DFT results

formula, space group, case, functional, computed band gap [eV], observed
hexagonal In1 Pt3(0001) slab, No. 194, 11.5 Å thick, WC, 0.0, "bulk In1 Pt3 (Cu3Au type, Pm-3m): band gap 0 eV (a metal, no gap)"